B3LYP-D4/C-PCM gives the reaction in which H3PO4 cleaves the B–O bond of the borosilicate glass model fragment B(OH)2-OSi(OH)3 in an aqueous medium (without additional explicit water molecules, etchant 1 mol L⁻¹, associative route) (remark: this method missed its lab check) a Gibbs free energy rise ΔG (25 °C, between the two barrier-defining points of ωB97M-V) of 52.9 kJ/mol. B3LYP-D4/C-PCM gives the aqueous cleavage of the Si-Br bond of Si(SiH3)3-Br (a cluster model of silicon after a halogen's etch) by water (6 further explicit waters, in pure water, associative path) (remark: this method missed its lab check; rough, as its top isn't a saddle) a Gibbs free energy rise ΔG (25 °C, between the two barrier-defining points of ωB97M-V) of 32.5 kJ/mol. B3LYP-D4/C-PCM predicts that the aqueous cleavage of the Ge-Ge bond of GeH3-GeH3 (a cluster model of germanium) by HF2⁻ with NH4⁺ (3 additional explicit water molecules, 1 M preassociated etchant, direct pathway without adduct formation) (remark: this method missed its lab check; ωB97M-V's barriers for Ge and SiGe are far above those from measured etch rates) has a Gibbs free energy rise ΔG (25 °C, between the two barrier-defining points of ωB97M-V) of 156.3 kJ/mol. B3LYP-D4/C-PCM gives water attack on cluster-modeled SiGe (Ge(SiH3)(OH)2-SiH3) with Ge-Si bond rupture in aqueous solution (direct reaction in pure water with 6 more waters included explicitly, no intermediate adduct) (remark: this method missed its lab check; ωB97M-V's barriers for Ge and SiGe are far above those from measured etch rates) a Gibbs free energy rise ΔG (25 °C, between the two barrier-defining points of ωB97M-V) of 154.7 kJ/mol. B3LYP-D4/C-PCM predicts that peroxyacetic acid/HF oxidation of the Ge-H bond in the SiGe cluster model GeH2(SiH3)-H, in water (microsolvated by 3 additional waters, 1 M etchant with its components preassociated, oxidation in a single step) (remark: this method missed its lab check; B3LYP-D4 and ωB97M-V disagree, so the saddle may be misplaced; ωB97M-V's barriers for Ge and SiGe are far above those from measured etch rates) has a Gibbs free energy rise ΔG (25 °C, between the two barrier-defining points of ωB97M-V) of 87.7 kJ/mol. B3LYP-D4/C-PCM gives aqueous Si-N scission of Si(NHSiH3)(OH)2-NHSiH3 (SiN cluster model) by 2 HF (3 more waters included explicitly, 1 mol dm⁻³ etchant with its components already associated, proceeds associatively) (remark: this method missed its lab check; ωB97M-V's Si-N barriers are far below those from measured etch rates) a Gibbs free energy rise ΔG (25 °C, between the two barrier-defining points of ωB97M-V) of 44.5 kJ/mol. B3LYP-D4/C-PCM gives the aqueous cleavage of the Si-Si bond of SiF3-Si(OH)3 (a cluster model of silicon) by OH⁻ (3 further explicit waters, etchant at 1 mol/L, associative path) (remark: this method missed its lab check) a Gibbs free energy rise ΔG (25 °C, between the two barrier-defining points of ωB97M-V) of 110.0 kJ/mol. B3LYP-D4/C-PCM gives Si-H cleavage by HF2⁻(aq) in Si(SiH3)3-H (cluster model for Si) (4 extra explicit H2O, [etchant] = 1 M, associative pathway) (remark: this method missed its lab check) a Gibbs free energy rise ΔG (25 °C, between the two barrier-defining points of ωB97M-V) of 100.2 kJ/mol. B3LYP-D4/C-PCM predicts that the breaking of the Hf-O bond in a cluster model of HfO2, Hf(OH)F2-OHf(OH)3, on reaction with H3PO4 in the aqueous phase (1 M etchant, 3 more waters treated explicitly, bond from the metal to the incoming group forms first) (remark: this method missed its lab check; the metal has fewer neighbors than in many solids, so may react far more easily than its film; the metal may hold too few waters; ωB97M-V's barriers on metals are below measured ones; forms with a further bridge, which can be much lower, were left out) has a Gibbs free energy rise ΔG (25 °C, between the two barrier-defining points of ωB97M-V) of 39.2 kJ/mol. B3LYP-D4/C-PCM gives the breaking of the Si-O bond of Si(NH2)3-OSiH3 by HF together with HCl in water (silicon oxynitride cluster model) (3 more waters included explicitly, 1 mol dm⁻³ etchant with its components already associated, proceeds associatively) (remark: this method missed its lab check; probably overstates the barrier, as another protonated group would leave first) a Gibbs free energy rise ΔG (25 °C, between the two barrier-defining points of ωB97M-V) of 96.4 kJ/mol. B3LYP-D4/C-PCM predicts that the aqueous cleavage of the Si-Si bond of SiH2(SiH3)-SiH3 (a cluster model of silicon) by HF (4 further explicit waters, etchant at 1 mol/L, direct path with no adduct) (remark: this method missed its lab check) has a Gibbs free energy rise ΔG (25 °C, between the two barrier-defining points of ωB97M-V) of 127.4 kJ/mol. B3LYP-D4/C-PCM gives aqueous-phase In–N bond scission by HF + H3O⁺ in the InN model cluster In(OH)F(H2O)-NHIn(OH)2(H2O) (pathway with the new ligand coordinating to the metal first, 3 additional explicit waters, preformed etchant complex at 1 mol/L) (remark: this method missed its lab check; the metal has fewer neighbors than in many solids, so may react far more easily than its film; the metal may hold too few waters; ωB97M-V's barriers on metals are below measured ones; forms with a further bridge, which can be much lower, were left out) a Gibbs free energy rise ΔG (25 °C, between the two barrier-defining points of ωB97M-V) of 95.3 kJ/mol. B3LYP-D4/C-PCM predicts that F⁻ attack on a SiH2(OH)-SnH3 cluster representing SiGeSn with Si–Sn bond rupture in aqueous medium (3 extra explicit H2O, [etchant] = 1 M, associative pathway) (remark: this method missed its lab check; rough, as its top isn't a saddle) has a Gibbs free energy rise ΔG (25 °C, between the two barrier-defining points of ωB97M-V) of 45.5 kJ/mol. B3LYP-D4/C-PCM gives the breaking of the Sc-O bond in a cluster model of Sc2O3, Sc(OH)2(H2O)-OSc(OH)2(H2O), on reaction with HCl in the aqueous phase (pathway with the new ligand coordinating to the metal first, 3 additional explicit waters, preformed etchant complex at 1 mol/L) (remark: this method missed its lab check; the metal has fewer neighbors than in many solids, so may react far more easily than its film; the metal may hold too few waters; ωB97M-V's barriers on metals are below measured ones; forms with a further bridge, which can be much lower, were left out) a Gibbs free energy rise ΔG (25 °C, between the two barrier-defining points of ωB97M-V) of 39.9 kJ/mol. B3LYP-D4/C-PCM predicts that Si–O bond cleavage by aqueous HF2⁻ in the low-k organosilicate cluster model Si(CH3)F2-OSiH3 (3 extra explicit H2O, [etchant] = 1 M, associative pathway) (remark: this method missed its lab check; the vibrations don't confirm a saddle) has a Gibbs free energy rise ΔG (25 °C, between the two barrier-defining points of ωB97M-V) of 67.7 kJ/mol. B3LYP-D4/C-PCM predicts that the reaction in which HF2⁻ cleaves the B–O bond of the borosilicate glass model fragment B(OH)2-OSi(OH)3 in an aqueous medium (2 extra explicit H2O, [etchant] = 1 M, associative pathway) (remark: this method missed its lab check) has a Gibbs free energy rise ΔG (25 °C, between the two barrier-defining points of ωB97M-V) of 40.1 kJ/mol.